- an O vacancy with added 2 F near the interface of amorphous Al2O3 on amorphous InGaZnO4, 2.5 Å into the amorphous InGaZnO4 from interface 2: HSE (remark: one site in one model; a nearby site is lower; a lower state of another sort isn't counted; a lower structure may be missing; not checked against measurements) binding energy of 2 F atoms relative to separate interstitials 6.3 Å into amorphous InGaZnO4 (positive if bound), Fermi level at the amorphous InGaZnO4 valence-band edge 2.42 eV, binding energy (positive if bound) relative to 2 separate atoms of interstitial F 6.3 Å into the amorphous InGaZnO4, Fermi level at mid-gap of amorphous InGaZnO4 2.42 eV